formula, system, theory, remark, atomic s spin population ρs in the PAW sphere [electrons], np↑ − np↓ within the atomic PAW sphere [electrons], on-site d spin population (PAW sphere) [electrons]
low-density amorphous InGaZnO4 (5.53 g/cm³), "Ga atom (neighbours O at 1.79, 1.85, 1.85 and 1.91 Å; nearest metal Ga at 3.13 Å; 4.39 Å from the defect) at an O vacancy (charge +1; the missing O was bonded to 1 In and 2 Ga; nearest metals Ga at 1.7 Å, In at 1.8 Å, Ga at 2.5 Å, Zn at 3.4 Å and In at 3.4 Å)", DFT-r2SCAN, a learned potential made the glass; this form is never the stable one in HSE06, 0.003, 0.003, 0.002